DFT results

monoclinic zirconium dioxide (P2_1/c, #14), complex of scandium replacing zirconium and magnesium replacing zirconium by hybrid DFT (HSE06) (remark: shallow levels aren't counted) => lowest stable charge -3 e
baddeleyite-type hafnia, complex of scandium replacing hafnium and lutetium replacing hafnium by hybrid DFT (HSE06) (remark: shallow levels aren't counted) => lowest stable charge -2 e